Calculated properties

r²SCAN+rVV10 predicts that rhombohedral Rb$_4$CdSb$_2$ (R-3m, #166) has a mean atomic volume of 48.7 Å³ per atom.